CrMo2WPt4Pd4 [Pmm2, #25] | r²SCAN (remark: doubtful: it includes the strain energy of another functional's geometry) | mixing enthalpy with respect to Pmm2 MoWPt2Pd2 and Pmm2 CrMoPt2Pd2: -51.35 meV per atom